Computed values

When Sr2FeNiO5 (Fmm2) is calculated with PBE+U, the magnetic moment is 0.00 μB per atom.
We ran DFT (PBEsol) on Y3ErNi4Sb4 (P-43m) and found that its calculated Eg is 0.00 eV.